Computed values

Formula & Case & Method & Remark & Activation barrier (from the adsorbed state) [eV] & Transition-state energy (relative to the separated reactants) [eV] & Reverse barrier (from the adsorbed products) [eV] & Overall barrier (largest rise from any state to a later one, desorption included) [eV] \\
\hline
α-cristobalite SiO$_2$(101) with 4.9 × 10¹⁴ NH$_2$ cm⁻² & etch step (*O)SiF3 + H2O(g) → *OH + SiF3(OH)(g) (H2O breaking the last Si-O back bond; once the site has reacted with 2 HF), 1.63 nm² cell & RPBE//r2SCAN+rVV10 & r2SCAN+rVV10 missed its lab check on barriers; the surface is metastable, as it has a lower form & 1.14 & 1.20 & 1.39 & 1.20 \\